DFT results

formula, symmetry, system, functional, computed band-gap energy [eV], lab value
LiCa2AgCl6, "R3, no. 146", -, hybrid DFT (HSE06), 5.29, -
Au3TaSe2Te2, Cmm2, -, DFT (PBEsol), 0.65, -
alpha-BaHfP2O8, -, +0.75% axial strain in the [001] direction, DFT (r2SCAN), 5.61, -
WMoSn, I4/mmm, at 4.5 GPa, AM05, 0.00, -
InGa4AlAs6, "P3m1, no. 156", -, B3LYP, 1.29, -
AuSbS2, P-1, -, OFR2, 0.99, -
TiZn2Ge, "C2/m, no. 12", -, HSE12+SOC, 0.00, -
zinc-blende BeSe, F-43m, +1.12% shear strain between [001] and [110], hybrid DFT (HSE06), 3.48, unstrained BeSe (F-43m): band gap = 4.2 eV
LaYAl2In2, "P-3m1, no. 164", at the lattice parameters of LaYZn2In2, mBEEF, 0.00, -
NH4At, Imm2, "+2% biaxial strain in the (001) plane, other dimensions held", hybrid DFT (HSE06), 3.84, -
CsRbSe, P42/mmc, -, revM11, 5.78, -
YCuSn, "P6_3mc, no. 186", -, MS2, 0.00, -
Ca3AlO, "Pm-3m, no. 221", +0.5% axial strain in the [110] direction, DFT (r2SCAN), 0.00, -
InAlSe3, R32, on the lattice of InAlS3, hybrid DFT (HSE06), 2.08, -
CaAlF6, "Fm-3m, no. 225", +0.75% axial strain in the [111] direction, TPSS, 0.00, -
Nb5Mo, Cmmm, -, HSEsol, 0.00, -